Crystal, Space group, Case, Method, Remark, Interaction energy of the pair (negative for attraction) [eV]
Zr9Si15Ge2C22, No. 143, close dopant pair, r2SCAN, "doubtful: the cells may differ in a second way, such as a distortion that only some of them made, so their differences needn't come from the stated change", 1.198
Sc11Ti2Cu13O26, No. 1, distant pair, PBEsol, "doubtful: the cells may differ in a second way, such as a distortion that only some of them made, so their differences needn't come from the stated change", -0.021
Cu4Zn2Sn2CSe7, P1, close pair, r2SCAN, doubtful, 0.070
Ge3Bi10Se2Te21, No. 143, close dopant pair, rVV10, "doubtful: the cell, or its vacuum, may be too small for this result", -0.328
Sc2Mo2Cr7Co, Pm, far pair, LDA, doubtful: it includes the strain energy of another functional's geometry, -0.143
Ta8Nb2C7S, No. 12, middle dopant pair, optB88-vdW, doubtful: it includes the strain energy of another functional's geometry, 0.133
AgPd11Cu4B2, P4/mmm, middle pair, r2SCAN, doubtful, 0.186
Zr7SnNb2C4N6, No. 8, distant pair, r2SCAN, doubtful: the reference from which the result counts may be unsound, 0.007
Sc2PdPt8Bi, No. 8, close dopant pair, SevenNet-0 (machine-learned potential), -, -0.160
La4Pt2Pd6Al7Ni, No. 111, distant pair, r2SCAN+SOC, doubtful: it includes the strain energy of another functional's geometry, -0.107
Cd6Hg2PS7, No. 44, distant pair, PBEsol, doubtful, -0.505
Li17CoO18, No. 8, close dopant pair, Hartree-Fock, doubtful: it includes the strain energy of another functional's geometry, -4.855